Computed values

Formula, Space group, Theory, Formation energy [eV/atom]
monoclinic BaZr2SnSe6, #11, HSE06+D3, -1.50